First-principles data

We ran harmonic transition-state theory on RPBE//rev-vdW-DF2 on the reaction SiI* + H* → HI* + Si* on Si-terminated tetragonal MoSi2(112) precovered with 7.3 Si per nm² (1.24 nm² surface supercell) (remark: an adsorbed state may be short-lived; the surface itself rearranges; the layer rearranges into a lower form than its reference; the search may have missed a lower arrangement of the layer; only an estimate, as no saddle converged) and found that its log10 of the backward rate constant in s⁻¹ (300 °C, per site at unit coverages) is -0.5.
When the reaction Ru(C6H6)(chd) → Ru(chd)* + C6H6* (Ru(C6H6)(chd) = (benzene)(1,3-cyclohexadiene)ruthenium) on Ru (0001), bare (1.01 nm² surface unit cell) is calculated with optB88-vdW//r²SCAN+rVV10 (remark: not checked against measurements), the reaction energy (from the separated reactants to the adsorbed products) is -3.47 eV.
We ran r2SCAN meta-GGA on an O atom (bonded to 1 In, 1 Ga and 2 Zn; 3.76 Å from the defect) at an O vacancy holding two H (charge +2; as one H on metal and a hydroxyl; the missing O was bonded to 1 In and 3 Zn; nearest metals Zn at 1.7 Å, Zn at 2.2 Å, Zn at 2.2 Å, In at 2.5 Å and Zn at 3.0 Å) in amorphous In-Ga-Zn-O (In:Ga:Zn = 2:1:3) (remark: such values missed their lab check; a learned potential made the glass) and found that its quadrupole coupling C_Q of ¹⁷O is 1.84 MHz and its field-gradient asymmetry η is 0.56.
When a surface O atom (bonded to 4 In; 1.9 Å below the surface's top heavy atom; one of 9 alike) of hydroxylated (111) surface of bixbyite-type In2O3 with a bridging OH coverage of 3.4 nm⁻² is calculated with r²SCAN on r²SCAN+rVV10 geometries, the Bader charge of O (ground state) is -1.27 e, the Bader charge of O (with the core hole, counting its charge) is -0.81 e and the range of the initial-state O 1s shifts over the like atoms (highest less lowest) is 0.17 eV.
When the reaction Ru(CO)3(dmbd·H)* + H2 → RuH(CO)3* + dmbd·H2 on methylated amorphous SiO2 (a model of SiOCH), with 2.8 Si-CH3 and 1.4 OH per nm², carrying the product of O-H* + Ru(dmbd)(CO)3 → O-Ru(CO)3(dmbd·H)* (1.45 nm² cell) is calculated with optB88-vdW//r²SCAN+rVV10 (remark: not checked against measurements; one patch of a glass that a learned potential made; the slab may have a lower form), the reaction energy (from the separated reactants to the adsorbed products) is 0.08 eV, the reaction energy (from the separated reactants to the separated products) is 1.04 eV and the desorption energy of the gaseous product is 0.96 eV.
When the removal of OH from gaseous GeCl(OH)3 to leave GeCl(OH)2 is calculated with CCSD(T)//ωB97X-D3(BJ) (remark: not checked against measurements), the bond dissociation energy at 0 K is 4.48 eV.
We ran ωB97M-V//ωB97X-D3(BJ) on HfCl4(PH3)⁻(g) → HfCl3(PH3)⁻(g) + Cl(g) (remark: not checked against measurements; a ground state's spin is unsure) and found that its dissociation energy at 0 K is 5.13 eV.
We ran B2GP-PLYP-D3(BJ)//ωB97X-D3(BJ) on the gas-phase dissociative electron attachment e⁻ + SnMe3(OSiMe3) → SnMe2(OSiMe3) + CH3⁻ (remark: not checked against measurements) and found that its thermochemical threshold energy at 0 K is 2.95 eV.